C<sub>26</sub>H<sub>16</sub>Se<sub>2</sub> in P2/c, #13 / r²SCAN+D4 / m<sub>e</sub>* 2.38 m_e
Mg2Ta2O7 in C2/m, -1.5% uniaxial strain along [100], other dimensions held / r²SCAN / m<sub>e</sub>* 1.75 m_e
Cu<sub>3</sub>Bi<sub>3</sub>Te<sub>5</sub>Se in Cm, #8 / HSE / m<sub>e</sub>* 0.11 m_e
thortveitite (Sc2Si2O7) in C2/m, at 5 GPa / GGA-PBEsol / m<sub>e</sub>* 1.86 m_e
CdGeO<sub>3</sub> (cadmium metagermanate) in R-3c, #167, keeping the ZnGeO<sub>3</sub> lattice / TM / m<sub>e</sub>* 0.23 m_e
Cs<sub>2</sub>AuBi in Cmcm, #63, (100) in-plane biaxial strain of +3% / GAM / m<sub>e</sub>* 0.19 m_e
SrLaAgS<sub>2</sub>Se in Cmcm, #63 / AM05 / m<sub>e</sub>* 1.11 m_e
K<sub>2</sub>TiBr<sub>6</sub> (potassium hexabromotitanate(IV)) in I4/m, #87 / HSEsol (remark: doubtful) / m<sub>e</sub>* 2.18 m_e
BaZnO2 in P3121, -2.4% biaxial strain in the (10-10) plane, other dimensions held / GGA-PBEsol / m<sub>e</sub>* 0.39 m_e
BaIn<sub>2</sub>O<sub>4</sub> in I4/mmm, #139 / r²SCAN+D3(BJ) / m<sub>e</sub>* 0.31 m_e
Ba<sub>3</sub>WO<sub>6</sub> (tribarium tungstate) in Fm-3m, #225, at p = 15 GPa / GGA-PBEsol / m<sub>e</sub>* 0.61 m_e
Ca6NAsBi2 in Fm-3m / GGA-PBEsol / m<sub>e</sub>* 0.04 m_e
PbCd<sub>4</sub>Te<sub>5</sub> in R3m, #160 / r²SCAN / m<sub>e</sub>* 0.17 m_e
ScInS<sub>2</sub> in P6<sub>3</sub>/mmc, #194, under biaxial strain of +1% in the (10-10) plane, other dimensions fixed / r²SCAN / m<sub>e</sub>* 0.43 m_e
PbSrSc<sub>4</sub>O<sub>8</sub> in P-31m, #162 / r²SCAN / m<sub>e</sub>* 1.72 m_e
MgLa<sub>2</sub>ZrO<sub>6</sub> in R-3, #148, (0001) in-plane biaxial strain of +1.5% / r²SCAN (remark: doubtful) / m<sub>e</sub>* 2.12 m_e
La<sub>3</sub>LuSc<sub>2</sub>O<sub>9</sub> in P3m1, #156, (0001) in-plane biaxial strain of -2% / GGA-PBEsol / m<sub>e</sub>* 1.76 m_e
CIN in R3m, #160, at p = 4 GPa / r²SCAN+D3(BJ)-ATM+SOC (remark: doubtful) / m<sub>e</sub>* 0.81 m_e
Ba2ZnSO6 in R-3m / r²SCAN / m<sub>e</sub>* 0.37 m_e
C<sub>18</sub>H<sub>12</sub>F<sub>4</sub> in P-1, #2, uniaxial strain ∥ [010]: -1% / non-SCC DFTB+LJ (tight binding) (remark: doubtful) / m<sub>e</sub>* 6.02 m_e
LaTaN<sub>2</sub>O in Fmmm, #69, uniaxial strain ∥ [100]: -1.5% / GGA-PBEsol (remark: doubtful) / m<sub>e</sub>* 0.35 m_e
Mg2Zn2SSe3 in R3m / GGA-PBEsol / m<sub>e</sub>* 0.16 m_e
Sr<sub>3</sub>SiSe in Imma, #74 / r²SCAN / m<sub>e</sub>* 0.23 m_e
AuZrPO<sub>5</sub> in C2/c, #15 / GGA-PBEsol / m<sub>e</sub>* 0.76 m_e